Calculated properties

compound; system; theory; remark; core-level Al 2p3/2 binding-energy shift (relative to the substrate's own line) [eV]
bare α-Al2O3(0001); "surface Al atom (bonded to 5 O; 1.5 Å below the adsorbate-free surface's top heavy atom) beside reacted SiMe2(NMe2)2 (split into C4H12NSi (on Al and O) and C2H6N (on Al)), coverage 0.73 per nm²"; PBEsol ΔSCF on r2SCAN+rVV10 geometries; "its lab check passed, but had no case like this; other products may be lower"; 0.20